formula	space group	case	functional	remark	result	observed
GaAu5Mg	P4/mmm	(112) facet	r²SCAN	-	work function 4.79 eV	-
corundum-type In2O3	-	(11-20) facet	r²SCAN	-	surface energy 1.52 J/m²	-
ordered In2Se0.5S2.5	Pmmn	(111) facet	r2SCAN+rVV10	about 0.6 eV more on a face of like energy; a learned potential puts a cut that couldn't be used 0.05 J/m² lower; the crystal distorts in a learned potential	semilocal electron affinity 5.48 eV; semilocal ionisation energy 6.28 eV	-
Cu3AsSe2S2	C2	-	RPBE	-	adsorption energy of O by RPBE 1.80 eV; adsorption energy of CO by RPBE -0.42 eV; adsorption energy of O less that of CO by RPBE 2.23 eV	-
SnPd3Sc2	P-3m1	-	r²SCAN	-	density 8.29 g/cm³; energy above competing phases 10 meV/atom; cohesive energy 4.83 eV/atom; states at Fermi level 0.48 per eV per atom	-
HfScN2	P63/mmc	(10-10) facet	r2SCAN+rVV10	-	surface energy 2.12 J/m²	-
Sr2GeO4	Pna21	-	r²SCAN	-	volume 14.9 Å³ per atom	-
MgPb2O5	Cmcm	-	the study of doping limits (r2SCAN, against HSE06's band edges)	-	n-type doping limit below the conduction-band bottom -1.29 eV; p-type doping limit above the valence-band top 1.57 eV	-
chalcopyrite AgGaS2	I-42d	neutral Ag vacancy, Ag-rich	r²SCAN	-	defect formation energy 1.03 eV	-
U2Ge3Si3	Pmmm	-	r²SCAN	-	volume 17.6 Å³ per atom	-
Zr3Ge	P42/n	-	r2SCAN+rVV10	-	bulk modulus 118 GPa	-
Mg4Cu8Ge4PTe15	Cm	(101) facet	r²SCAN	-	surface energy 0.40 J/m²	-
GaScZnO4	C2/m	-	r2SCAN+rVV10	-	energy of formation -2.64 eV per atom	-
PmCl3	P63/mmc	-	r2SCAN+rVV10	-	volume 32.4 Å³ per atom	-
orpiment (As2S3)	P21/c	-	G0W0 with spin-orbit coupling	-	calculated band gap 2.99 eV	band gap 2.5 eV (monoclinic)
In7GeIrO8	F-43m	-	r²SCAN	-	shear modulus 52 GPa; Young's modulus 139 GPa	-